[HSE06+D3] Zr2TiPtS8 in P2/m: volume = 21.2 Å³/atom